Computed values

HSE06 on r²SCAN geometries predicts that an O atom (bonded to 3 In and 1 Ga; to 2 In and 1 Ga without the defect; 3.28 Å from the defect) at interstitial H (charge -1; as a hydroxyl; nearest metals Ga at 2.4 Å, In at 2.5 Å, In at 2.7 Å, In at 2.9 Å and In at 3.1 Å) in InGaZnO4 with an amorphous structure (remark: such values missed their lab check; a learned potential made the glass; metals trap two of the electrons, and in HSE06 such forms are almost never as stable as charge +1; includes a lasting rearrangement of the glass) has a quadrupole coupling C_Q of ¹⁷O of -2.44 MHz.
PBE0-D3(BJ)/SMD//B3LYP-D4 with 12 explicit outer waters predicts that the reaction [WO4]²⁻ + C3H4O4 ⇌ [WO2(C3H2O4)(OH)2]²⁻ in aqueous solution (ligand, in any protonation state: malonate) (remark: not checked against measurements, and ωB97M-V/SMD's mean absolute error on binding constants is 1.8 log units) has a log10 of the equilibrium constant at 25 °C of 4.1.
r²SCAN+rVV10 gives the etch step (*Si)SiH2F + H2O(g) → *SiH + SiH2F(OH)(g) (H2O breaking the last Si-Si back bond) on Si(111):H (1 H per top Si) (simulation cell of 1.15 nm²) a Si-O distance at the transition state (a bond that the reaction forms) of 1.79 Å, a Si-H distance at the transition state (a bond that the reaction forms) of 2.04 Å, a O-H distance at the transition state (a bond that the reaction breaks) of 1.08 Å, a Si-Si distance at the transition state (a bond that the reaction breaks) of 2.96 Å and a lower bound on the transition state's imaginary frequency of 453 cm-1.
harmonic transition-state theory on r²SCAN+rVV10//rev-vdW-DF2 gives SiHI3* → SiHI2* + I* on Ni/Si-terminated NiSi(111) (remark: the same calculation in rev-vdW-DF2 missed its lab check on barriers; the saddle is mainly another motion than the bond's breaking; further bonds break past the saddle) a log10 of the forward rate constant in s⁻¹ (200 °C) of 11.7, a log10 of the forward rate constant in s⁻¹ (300 °C) of 11.8, a log10 of the forward rate constant in s⁻¹ (400 °C) of 12.0, a log10 of the backward rate constant in s⁻¹ (300 °C, per site at unit coverages) of -3.9 and a log10 of the reaction probability per collision from the gas (300 °C) of 0.0.